DFT results

Formula & Symmetry & Method & Shear modulus [GPa] & Young's modulus [GPa] & Poisson ratio & Density [g/cm³] & Hydrostatic bulk modulus [GPa] & Universal anisotropy index \\
\hline
CuNi3La2As4 & P-4m2, tetragonal & r2SCAN meta-GGA & 54.4 & 142 & 0.30 & 7.85 & 118 & 0.11 \\